Ca2AgGa in Fm-3m / PBE / V/N: 25.3 Å3/atom
Cd2 O8 Pt3 in #186, temperature: 300 / Boltzmann equation in PET-MAD, on a structure that the potential relaxed and DFT didn't / relative coherence contribution to the lattice thermal conductivity at 300 K (BTE, machine-learned potential): 4 % / relative contribution of four-phonon processes to the scattering of heat-carrying modes at 300 K, from the Boltzmann transport equation with a machine-learned potential: 5 % / phonon MFP at 50% of cumulative κL at 300 K from the Boltzmann transport equation with an MLIP: 42.4 nm
Bi2 Cd2 Li1 Rb1 in #164 / PBEsol / formation enthalpy: -0.30 eV atom⁻¹
Cd3 Ge1 K2 P4 in #8 / r²SCAN+rVV10 / V/N: 24.6 Å3/atom
Ra1 S8 Zr4 in #166 / r2SCAN / V/N: 28.0 Å3/atom
ZrTiCH in #156 / r2SCAN / D_calc: 5.33 g/cm3 / energy above the lowest-energy combination of other phases: 76 meV/atom / E_coh per atom: 5.85 eV atom⁻¹ / total DOS at the Fermi energy: 0.51 per eV per atom
Ga2 Li1 Mg1 in #123 / LDA / magnetic moment: 0.00 μB/atom
Te2 Y1 in #129 / r2SCAN / D_calc: 6.48 g/cm3 / energy above the lowest-energy combination of other phases: 71 meV/atom / E_coh per atom: 4.23 eV atom⁻¹ / total DOS at the Fermi energy: 0.16 per eV per atom
In1 Ir1 Li1 V1 in #216 / r²SCAN, of the electrons alone, at long wavelengths / refractive index: 5.780 / optical anisotropy Δn: 0.000
Au1 La1 in #62 / PBEsol / resistivity ρ at 300 K: 65.3 uOhm cm
Ba2 Hf1 O7 W1 in #40 / r²SCAN+rVV10, for one domain at 0 K / abs(d33): 9.3 pC/N
K2PdSe2 in Immm / r²SCAN+rVV10 / lowest zone-centre optical mode frequency: 66 cm-1 / maximum zone-center phonon frequency with LO-TO splitting: 248 cm-1
Ga4 Nb1 Ni5 in #164 / r2SCAN / D_calc: 8.83 g/cm3 / energy above the lowest-energy combination of other phases: 27 meV/atom / E_coh per atom: 4.48 eV atom⁻¹ / total DOS at the Fermi energy: 0.53 per eV per atom
Pt1 Se2 in #166 / r²SCAN+D4 / magnetic moment: 0.00 μB/atom
Ba1 F1 Mn1 Sb1 in #129 / r²SCAN+rVV10 (remark: or more) / mh* along the heaviest direction: 50 mₑ
F6 I2 W1 in #65 / optB86b-vdW / magnetic moment: 0.00 μB/atom